First-principles data

Compound & Symmetry & Method & Lattice thermal conductivity estimated with the Slack equation at 300 K [W/(m·K)] \\
\hline
rhombohedral GaAlO3 & No. 148 & Slack's formula on r2SCAN's elastic constants & 23.4 \\